Computed values

| crystal | space group | case | theory | remark | result | experiment |
|---|---|---|---|---|---|---|
| rock-salt PbTe | #225 | (110) surface plane, 9.1 Å thick layer | DFT (LDA) | - | calculated energy gap 0.87 eV | bulk PbTe (rock salt, Fm-3m): band gap 0.31 eV (300 K) |
| MgScGaS4 | Imma | O substituting for S (next to 1 Ga, 1 Mg and 2 Sc), 1 in 16 | DFT (PBEsol) | - | calculated max. energy gap near E_F 0.349 eV; calculated ε(lowest unoccupied) − ε(highest occupied) 0.349 eV | - |
| Ge₅Si₃C₂ | #44 | (010) surface plane, 3.6 Å thick layer | r²SCAN+SOC | - | E_vac − E_F 4.42 eV | - |
| Hf3FeRh2 | P4/mmm | Ag substituting for Rh, 1 in 8 | PBEsol+DMFT | - | largest persistent d-electron local moment in the paramagnet 0.583 Bohr magnetons; maximum equal-time d-shell moment 1.757 Bohr magnetons | - |
| Sr₄CaS₅ | #139 | - | BLYP | doubtful: it includes the strain energy of another functional's geometry | E_f -2.25 eV/atom | - |
| CsRbTl₂I₄ | #10 | indium-for-thallium substitution (site 1 of 2), 1 out of 8 | DFT (r2SCAN) | - | substitutional energy 0.53 eV | - |
| Pd₈Te | #139 | - | PET-MAD-S 1.6 (machine-learned potential) | - | bulk modulus B 158 GPa | - |
| Co2Hf3Ge4 | C2/m | - | DFT (PBEsol) | - | cell length a 9.968 Å; unit cell dimension b 3.969 Å; cell length c 7.577 Å; volumetric mass density 11.10 g/cc; mean nearest-neighbor separation 2.432 Å; conventional-cell β 109.6 degrees | - |
| In₃Te₂ | #166 | - | vdW-DF3-opt1 | - | DOS within ~0.2 eV of E_F 0.345 states/eV per atom | - |
| Ca₂Ni₃GaSi₄ | #21 | cobalt-for-nickel substitution (4-fold site), 1 out of 9 | PET-OMat-S (machine-learned potential) | - | substitutional energy 0.38 eV | - |
| RuGaF6 | R-3 | neutral Cu interstitial, 32-atom cell | LDA+U | - | M_tot per cell 3 Bohr magnetons; largest local magnetic moment (spin contribution) 0.625 Bohr magnetons | - |
| Re₂S₃Se | #2 | - | rev-vdW-DF2 | - | calculated direct gap E_g,dir 1.083 eV | - |
| MgCd₄Zn₃S₈ | #6 | neutral vacancy on the sulfur sublattice (site 5 of 8), pure-element reservoirs, 32-atom supercell | SOGGA | doubtful: it includes the strain energy of another functional's geometry | formation energy E_f 2.69 eV | - |
| K2MgC2O6 | R-3m | B substituting for C, 1 in 8 | evGW0@r²SCAN | - | calculated max. energy gap near E_F 4.906 eV | - |
| Ba₂SrIn₂As₄ | #2 | neutral vacancy on the strontium sublattice, pure-element reservoirs, 36-atom supercell | DFT (r2SCAN) | - | formation energy E_f 4.07 eV | - |
| BaRh₂GeP | #107 | (100) surface plane, 8.0 Å thick layer | hybrid DFT (HSE06) | - | E_vac − E_F 3.85 eV | - |